DFT results

B2 Hf1 Ta1 [P4/mmm] was studied in MACE-MPA-0 (machine-learned potential), where its elastic constant C44 equals 95.27 GPa, its Poisson's ratio (Hill average) equals 0.241, its longitudinal speed of sound in a polycrystal equals 5.822 km/s, its transverse speed of sound in a polycrystal equals 3.400 km/s and its elastic Debye temperature equals 475.6 K. In experiments on La2 Se3 (I-43d), the band gap is 2.3 eV. La2 Se3 [R-3m] was studied in PBE0@PBE, where its calculated band gap equals 3.6 eV. Cd2 Hg1 Mg1 Te4 [Cm] was studied in DFT-PBE, where its hole mass (harmonic mean over directions) equals 0.156 m_e, its shear modulus (Hill average) equals 12.82 GPa, its Young's modulus (Hill average) equals 34.54 GPa, its Poisson's ratio (Hill average) equals 0.347 and its longitudinal speed of sound in a polycrystal equals 3.122 km/s. Mn2SiO4 [Fd-3m] was studied in WC (remark: not the ground state), where its net moment equals 1.4 μB per atom.